defect complex of an oxygen vacancy and an added sulfur atom near the a-HfO2/a-In2O3 heterointerface, 5.4 Å from interface 1 on the amorphous HfO2 side by TASK (remark: one site in one model; shallow levels aren't counted; the defect moves or rebonds away from this site; includes a wider rearrangement of the stack; a more oxidized form may be more stable; its depth differs with its charge) => stable charge state q at E_F = E_V (amorphous In2O3) 6 e, q(E_F = E_CBM), a-In2O3 0.00 e